Simulation summary

CdAs2S4 in #166
functional: HLE16
calculated bandgap energy: 1.20 eV

Cu6InO8 in #225
functional: WC
electronic DOS in a window of about ±0.4 eV centered on the Fermi energy: 0.454 states/eV per atom